| crystal | case | theory | CQ(¹⁴N) [MHz] | net unpaired spin inside the atomic Voronoi polyhedron [electrons] |
|---|---|---|---|---|
| wurtzite AlN | S_N–V_N complex, charge +1, spin 1/2, about C1 symmetry, nucleus: N with 4 Al at 1.87 to 1.89 Å, 3.27 Å from the atom with the most spin, mean of 2 alike | r2SCAN on HSE06 geometries | -0.17 | 0.047 |